According to r²SCAN, an O atom (bonded to 3 In and 1 Zn; 3.86 Å from the defect) at interstitial H (charge -1; as H on metal; nearest metals In at 1.8 Å, In at 1.8 Å, In at 3.2 Å, In at 3.5 Å and In at 3.6 Å) in amorphous In-Zn oxide (In:Zn = 2:1) (remark: such values missed their lab check; a learned potential made the glass; usually not the lowest form at this charge; includes a lasting rearrangement of the glass) has a C_Q(¹⁷O) of 1.97 MHz and a quadrupolar asymmetry parameter η_Q of 0.88.

At the LAK on r2SCAN geometries level, an O atom (bonded to 3 Ga; 3.18 Å from the defect) at interstitial H (charge -1; as a hydroxyl; nearest metals Ga at 2.4 Å, Ga at 2.5 Å, Ga at 2.8 Å, Ga at 3.0 Å and Ga at 3.2 Å) in a-GaZnO (Ga:Zn = 5:1) (remark: such values missed their lab check; a learned potential made the glass; metals trap two of the electrons; includes a lasting rearrangement of the glass) shows a C_Q(¹⁷O) of 5.25 MHz.

At the LAK on r2SCAN geometries level, an O atom (bonded to 3 In and 1 Ga; 2.89 Å from the defect) at interstitial H (charge -1; as H on metal; nearest metals Ga at 1.6 Å, In at 2.1 Å, In at 2.9 Å, Zn at 3.4 Å and Ga at 3.7 Å) in amorphous multicomponent oxide with In, Ga and Zn cations in a mole ratio of 2:1:3 (remark: such values missed their lab check; a learned potential made the glass; usually not the lowest form at this charge; includes a lasting rearrangement of the glass) shows a C_Q(¹⁷O) of 3.21 MHz.

According to HSE06 on r2SCAN geometries, an O atom (bonded to 3 In and 1 Ga at 2.09 to 2.27 Å) in a-InGaO (In:Ga = 2:1) (quenched sample no. 5, free of defects) (remark: such values missed their lab check; a learned potential made the glass) has a C_Q(¹⁷O) of 2.66 MHz.

At the r²SCAN level, an O atom (bonded to 1 In and 3 Zn; 3.37 Å from the defect) at an O vacancy holding two H (charge 0; as two H on metals; the missing O was bonded to 2 In and 1 Zn; nearest metals Zn at 1.8 Å, In at 1.9 Å, In at 2.4 Å, In at 3.1 Å and Zn at 3.6 Å) in a-InZnO (In:Zn = 1:2) (remark: such values missed their lab check; a learned potential made the glass) shows a C_Q(¹⁷O) of 2.28 MHz and a quadrupolar asymmetry parameter η_Q of 0.62.

At the HSE06 on r2SCAN geometries level, an O atom (bonded to 2 Ga and 1 Zn; 2.48 Å from the defect) at an O vacancy holding two H (charge 0; as two H on metals; the missing O was bonded to 2 Ga and 1 Zn; nearest metals Ga at 1.8 Å, Ga at 2.4 Å, Zn at 2.6 Å, Ga at 3.0 Å and Ga at 3.6 Å) in amorphous multicomponent oxide with In, Ga and Zn cations in a mole ratio of 1:4:1 (remark: such values missed their lab check; a learned potential made the glass; includes a lasting rearrangement of the glass) shows a C_Q(¹⁷O) of 4.17 MHz.

At the r²SCAN level, an O atom (bonded to 2 Ga and 1 Zn; 2.77 Å from the defect) (the higher in coupling of 2 such) at interstitial H (charge -1; as H on metal; nearest metals Ga at 1.6 Å, Ga at 2.7 Å, Zn at 3.0 Å, Zn at 3.0 Å and Ga at 3.1 Å) in a-GaZnO (Ga:Zn = 2:1) (remark: such values missed their lab check; a learned potential made the glass; usually not the lowest form at this charge) shows a C_Q(¹⁷O) of 5.64 MHz and a quadrupolar asymmetry parameter η_Q of 0.27.

At the r²SCAN level, an O atom (bonded to 2 In and 2 Ga at 1.87 to 2.51 Å) in a-InGaO (In:Ga = 1:2) (quenched sample no. 5, free of defects) (remark: such values missed their lab check; a learned potential made the glass) shows a C_Q(¹⁷O) of 4.55 MHz and a quadrupolar asymmetry parameter η_Q of 0.43.

According to r²SCAN, an O atom (bonded to 3 Ga; 2.04 Å from the defect) at an O vacancy (charge +2; the missing O was bonded to 3 Ga; nearest metals Ga at 2.1 Å, Ga at 2.4 Å, Ga at 3.0 Å, Ga at 3.1 Å and Ga at 3.6 Å) in a-InGaO (In:Ga = 1:5) (remark: such values missed their lab check; a learned potential made the glass; includes a lasting rearrangement of the glass) has a C_Q(¹⁷O) of 6.44 MHz and a quadrupolar asymmetry parameter η_Q of 0.20.

According to LAK on r2SCAN geometries, an O atom (bonded to 1 Ga and 2 Zn; 3.54 Å from the defect) at interstitial H (charge -1; as H on metal; nearest metals Zn at 1.7 Å, Zn at 1.8 Å, Ga at 3.0 Å, Ga at 3.1 Å and Ga at 3.1 Å) in a-GaZnO (Ga:Zn = 1:1) (remark: such values missed their lab check; a learned potential made the glass; usually not the lowest form at this charge) has a C_Q(¹⁷O) of 5.27 MHz.

At the r²SCAN level, an O atom (bonded to 1 In and 2 Ga; 3.17 Å from the defect) at an O vacancy (charge +2; the missing O was bonded to 1 In and 2 Ga; nearest metals Ga at 1.9 Å, Ga at 2.3 Å, In at 2.5 Å, In at 3.0 Å and Ga at 3.2 Å) in amorphous In-Ga-Zn oxide (In:Ga:Zn = 2:3:1) (remark: such values missed their lab check; a learned potential made the glass) shows a C_Q(¹⁷O) of 4.73 MHz and a quadrupolar asymmetry parameter η_Q of 0.54.

According to HSE06 on r2SCAN geometries, an O atom (bonded to 1 In, 1 Ga and 1 Zn; 3.85 Å from the defect) at interstitial H (charge -1; as a hydroxyl; nearest metals Zn at 2.5 Å, In at 2.5 Å, Zn at 2.5 Å, In at 2.6 Å and Zn at 2.6 Å) in InGaZnO₄ (amorphous, quench rate = 3 K/ps) (remark: such values missed their lab check; a learned potential made the glass; it may ionize in a larger cell; metals trap two of the electrons, and in HSE06 such forms are almost never as stable as charge +1; includes a lasting rearrangement of the glass) has a C_Q(¹⁷O) of 5.62 MHz.

According to r²SCAN, an O atom (bonded to 1 In, 1 Ga and 1 Zn; 2.73 Å from the defect) at an O vacancy (charge +2; the missing O was bonded to 2 In and 2 Zn; nearest metals Zn at 2.1 Å, In at 2.2 Å, In at 2.4 Å, Zn at 3.1 Å and In at 3.8 Å) in amorphous multicomponent oxide with In, Ga and Zn cations in a mole ratio of 3:1:1 (remark: such values missed their lab check; a learned potential made the glass; the sign means little, as η is near 1) has a C_Q(¹⁷O) of -2.66 MHz and a quadrupolar asymmetry parameter η_Q of 0.92.

At the HSE06 on r2SCAN geometries level, an O atom (bonded to 1 In and 2 Ga at 1.80 to 2.17 Å) in amorphous multicomponent oxide with In, Ga and Zn cations in a mole ratio of 3:2:1 (quenched sample no. 7, free of defects) (remark: such values missed their lab check; a learned potential made the glass) shows a C_Q(¹⁷O) of 4.45 MHz.

At the r²SCAN level, an O atom (bonded to 1 Ga and 3 Zn at 1.85 to 2.33 Å) in a-GaZnO (Ga:Zn = 1:5) (quenched sample no. 7, free of defects) (remark: such values missed their lab check; a learned potential made the glass) shows a C_Q(¹⁷O) of -3.40 MHz and a quadrupolar asymmetry parameter η_Q of 0.38.

At the HSE06 on r2SCAN geometries level, an O atom (bonded to 1 Ga and 2 Zn at 1.78 to 1.96 Å) in a-GaZnO (Ga:Zn = 1:2) (quenched sample no. 5, free of defects) (remark: such values missed their lab check; a learned potential made the glass; the sign means little, as η is near 1) shows a C_Q(¹⁷O) of -4.75 MHz.

According to HSE06 on r2SCAN geometries, an O atom (bonded to 3 Ga; 2.19 Å from the defect) at an O vacancy with one H 2.5 Å away (charge -1; as H on metal; the missing O was bonded to 3 Ga; the metals nearest to the vacant site are Ga at 1.1 Å, Ga at 1.6 Å, Ga at 2.5 Å, Ga at 3.1 Å and Ga at 3.4 Å) in amorphous Ga2O3 (remark: such values missed their lab check; a learned potential made the glass; metals trap two of the electrons) has a C_Q(¹⁷O) of 6.90 MHz.

According to HSE06 on r2SCAN geometries, an O atom (neighbours Ga at 1.84 Å (which has 3 O), Zn at 1.94 Å (4 O), Ga at 2.17 Å (5 O), In at 2.28 Å (5 O); 2.93 Å from the defect) at interstitial H (charge -1; as H on metal; nearest metals Ga at 1.6 Å, Zn at 1.8 Å, Ga at 3.1 Å, In at 3.2 Å and Ga at 3.3 Å) in amorphous multicomponent oxide with In, Ga and Zn cations in a mole ratio of 1:3:2 (remark: such values missed their lab check; a learned potential made the glass; usually not the lowest form at this charge) has a C_Q(¹⁷O) of -2.07 MHz and a quadrupolar asymmetry parameter η_Q of 0.89.

At the LAK on r2SCAN geometries level, an O atom (neighbours In at 2.01 Å (which has 6 O), In at 2.12 Å (6 O), In at 2.16 Å (5 O); 2.68 Å from the defect) at interstitial H (charge -1; as H on metal; nearest metals In at 1.8 Å, Zn at 1.9 Å, In at 2.8 Å, Zn at 2.9 Å and In at 2.9 Å) in a-InZnO (In:Zn = 5:1) (remark: such values missed their lab check; a learned potential made the glass; usually not the lowest form at this charge) shows a C_Q(¹⁷O) of 2.84 MHz and a quadrupolar asymmetry parameter η_Q of 0.57.

At the r²SCAN level, an O atom (bonded to 3 In and 1 Zn; 2.52 Å from the defect) at an O vacancy (charge +2; the missing O was bonded to 3 In; nearest metals In at 2.1 Å, In at 2.3 Å, In at 2.4 Å, In at 3.0 Å and In at 3.2 Å) in amorphous multicomponent oxide with In, Ga and Zn cations in a mole ratio of 5:1:6 (remark: such values missed their lab check; a learned potential made the glass) shows a C_Q(¹⁷O) of -2.73 MHz and a quadrupolar asymmetry parameter η_Q of 0.69.